Computed values

* MgCd4Hg3S8 (P3m1), substitutional Sb impurity at the Hg site (Sb_{Hg}) (site 3 of 3), site fraction 1/9: HSE06 hybrid DFT (remark: doubtful: the run may have ended in a false, metastable or unconverged electronic or spin state) calculated width of the largest electronic gap close to EF 1.473 eV, total spin moment per cell 0.000 μ_B, maximum site-projected spin moment 0.000 μ_B
* MnVSb2O8 (Cmmm): r2SCAN+rVV10 (remark: doubtful: it includes the strain energy of another functional's geometry) formation enthalpy -1.97 eV per atom
* Hg4SiSe6 (Cc), substitutional Al impurity at the Si site (Al_{Si}), site fraction 1/4: HSE06 hybrid DFT calculated width of the largest electronic gap close to EF 0.654 eV
* NbPtS4 (P-3m1): DFT-LDA electronic density of states near the Fermi level (within about 0.4 eV) 0.323 states/eV per atom
* HfNb2Si2 (P4/mbm), (100)-oriented surface, thickness t = 10.2 Å: r2SCAN meta-GGA electronic density of states near the Fermi level (within about 0.2 eV) 0.701 states/eV per atom
* Ta2Au (Fmmm): GGA-PBEsol electronic density of states near the Fermi level (within about 0.2 eV) 0.612 states/eV per atom, average electron speed at the Fermi level 5.136 10⁵ m/s
* Zr6Ga2Al (P-62m), (10-10) surface, 13.0 Å film: HSEsol calculated band gap 0.00 eV
* MgLu2TiO6 (R-3), (11-20)-oriented surface, thickness t = 5.4 Å: r2SCAN meta-GGA electron affinity (EA) 2.55 eV
* K2HOCl (P21/m), (100)-oriented surface, thickness t = 12.1 Å: PBEsol+D3(BJ) electron affinity (EA) 1.04 eV
* MgCd2STe2 (P3m1), substitutional vanadium impurity at the Cd site (next to 3 S and 1 Te), site fraction 1/8: r2SCAN meta-GGA total spin moment per cell 3 μ_B, maximum site-projected spin moment 2.473 μ_B
* NbW2MoTe8 (P3m1): rVV10 electronic density of states near the Fermi level (within about 0.4 eV) 0.344 states/eV per atom
* Fe6CoPd5 (Immm), (001)-oriented surface, thickness t = 16.8 Å: EAM (force field) E_surf 1.69 J/m^2
* Fe2CoAuN (P4/mmm): GGA-PBEsol (remark: doubtful) μ_orb of the most magnetic element 0.046 μ_B
* Mg4Pt2GaSi (P-6m2), (11-20) surface, 8.6 Å film: r2SCAN meta-GGA calculated band gap 0.00 eV
* Sc2In2S (R-3m), (11-20)-oriented surface, thickness t = 5.2 Å: DFT-LDA workfunction 3.83 eV
* ordered Hf0.25Zr0.75Se2 (R-3m), 2D sheet, 3L: HISS+SOC calculated lowest direct band-gap energy E_dir 1.107 eV, hole effective mass mh* harmonically averaged over directions 0.186 m₀
* In2AlPAs2 (P3m1), Ge substituting for Al (next to 1 As and 3 P), 1 in 8: HSE06 hybrid DFT (remark: doubtful) total spin moment per cell 0.500 μ_B, maximum site-projected spin moment 0.083 μ_B
* Ca4AlSn3 (I4/mcm): r2SCAN meta-GGA electronic density of states near the Fermi level (within about 0.4 eV) 0.223 states/eV per atom
* La2SbTe3 (P4/nmm), substitutional P impurity at the Te site (P_{Te}) (site 1 of 3), x_P = 4.17%: DFT-LDA electronic density of states near the Fermi level (within about 0.4 eV) 0.230 states/eV per atom
* ScCo2Zn (Cmcm): GGA-PBEsol length of lattice vector a 5.694 angstrom, b-axis length 8.430 angstrom, lattice parameter c 4.241 angstrom, density 7.448 g/cm^3, average nearest-neighbor distance 2.503 angstrom, average distance from Zn to its 12 nearest neighbors 2.631 angstrom
* GeSiC (P1): HISS electronic density of states near the Fermi level (within about 0.4 eV) 0.096 states/eV per atom
* Cu8Al, (100) thin film, ≈8-Å-thick layer, film plane {110} in the underlying cubic frame, outermost Cu exchanged for Ni: PBEsol+DMFT largest screened d-shell local moment in the paramagnetic phase 0.551 μ_B, max. d-shell μ_inst 1.002 μ_B, quasiparticle mass enhancement factor m*/mb 1.917
* L10 titanium aluminide: r2SCAN meta-GGA length of lattice vector a 2.816 angstrom, lattice parameter c 4.049 angstrom; vs experiment: TiAl (tetragonal P4/mmm): a = 2.831, c = 4.067 Å (phase in multiphase Ta-doped Ti-Al alloy, XRD Rietveld refinement)
* Cr2Pd3Pt3 (Fmmm): MACE-MPA-0 (machine-learned potential) polycrystalline shear modulus in the Voigt-Reuss-Hill approximation 90.48 GPa, E_Hill 236.1 GPa, highest phonon frequency at q = 0 for the cell used in the calculation 230.9 cm⁻¹, mixing enthalpy with respect to Pm-3m CrPt3 and Pm-3m CrPd3 -19.05 meV atom⁻¹, Poisson's ratio (Voigt–Reuss–Hill average) 0.305, vL (polycrystal) 4.817 km/s
* VCuAl, (001) thin film, with a thickness of about 8 Å: HSE06 hybrid DFT calculated band gap 0.00 eV
* CdGePAs (Cc), (010)-oriented surface, thickness t = 8.2 Å: HSE06 hybrid DFT calculated band gap 1.35 eV
* ZrNiCu4 (F-43m), neutral Zr-site vacancy (V_{Zr}), 24-atom supercell: r2SCAN meta-GGA mean outward NN displacement Δr around the defect 0.017 angstrom, max. displacement of host atoms 0.177 angstrom
* SrRhZnIn (R3m): GGA-PBEsol elastic-constant Debye temperature TD 206.8 K
* Ta4CN (C2/m): SG4 electronic density of states near the Fermi level (within about 0.4 eV) 0.366 states/eV per atom
* La2YNi (P4mm): r2SCAN meta-GGA electronic density of states near the Fermi level (within about 0.4 eV) 1.210 states/eV per atom
* Fe3Co4Ga (P4/mmm), neutral Ga antisite on the Fe site (Ga_{Fe}) (site 3 of 3), relative to the pure elements, supercell of 32 atoms: r2SCAN+rVV10 E_form 0.25 eV
* TiV2 (Fd-3m): SCAN electronic density of states near the Fermi level (within about 0.4 eV) 2.206 states/eV per atom